DFT results

| Formula | Space group | Case | Method | Remark | Result |
|---|---|---|---|---|---|
| ZnAs2 | P21/c | interstitial H | HSE06 | - | (−/+) thermodynamic transition level above the valence band edge 0.67 eV; (−/+) thermodynamic transition level below the conduction band edge 0.24 eV |
| monoclinic double perovskite Sr2InNbO6 | - | V_O, site 4e at 0.26 0.73 0.46 | r²SCAN with HSE06 band edges | - | (+/2+) thermodynamic transition level above the valence band edge 3.18 eV; (+/2+) thermodynamic transition level below the conduction band edge 2.10 eV; (0/+) thermodynamic transition level above the valence band edge 3.19 eV; (0/+) thermodynamic transition level below the conduction band edge 2.09 eV; (−/0) thermodynamic transition level above the valence band edge 4.51 eV; (−/0) thermodynamic transition level below the conduction band edge 0.77 eV |
| Cu2CdSiSeS3 | Cm, No. 8 | N_S, site 2a at 0.89 0 0.74 | r²SCAN with HSE06 band edges | further charges may be stable | (−/0) thermodynamic transition level above the valence band edge 0.70 eV; (−/0) thermodynamic transition level below the conduction band edge 1.39 eV |
| Cu2ScGaO4 | P-3m1, No. 164 | V_O, site 2d at 1/3 2/3 0.42 | DD-RSH-CAM | further charges may be stable | (+/2+) thermodynamic transition level above the valence band edge 0.75 eV; (+/2+) thermodynamic transition level below the conduction band edge 2.51 eV; (0/+) thermodynamic transition level above the valence band edge 1.46 eV; (0/+) thermodynamic transition level below the conduction band edge 1.81 eV |
| CaAcAgTe3 | P2_1/m, No. 11 | V_Te, site 2e at 0.75 0.25 0.99 | r²SCAN+rVV10 with HSE06 band edges | further charges may be stable | (+/2+) thermodynamic transition level above the valence band edge 0.49 eV; (+/2+) thermodynamic transition level below the conduction band edge 0.99 eV; (0/+) thermodynamic transition level above the valence band edge 0.62 eV; (0/+) thermodynamic transition level below the conduction band edge 0.85 eV |
| Ta3N5 | Cmcm | interstitial Ta | HSE06 | - | (4+/5+) thermodynamic transition level above the valence band edge 1.58 eV; (4+/5+) thermodynamic transition level below the conduction band edge 0.66 eV; (3+/4+) thermodynamic transition level above the valence band edge 1.81 eV; (3+/4+) thermodynamic transition level below the conduction band edge 0.42 eV; (+/3+) thermodynamic transition level above the valence band edge 2.00 eV; (+/3+) thermodynamic transition level below the conduction band edge 0.24 eV |
| Cd4ZnSe5 | R3m, No. 160 | H_i | DD-RSH-CAM | - | (−/+) thermodynamic transition level above the valence band edge 1.84 eV; (−/+) thermodynamic transition level below the conduction band edge 0.24 eV |
| CaZr(SO4)3 | R3c, No. 161 | H_i | r²SCAN with HSE06 band edges | - | (−/+) thermodynamic transition level above the valence band edge 4.09 eV; (−/+) thermodynamic transition level below the conduction band edge 1.82 eV |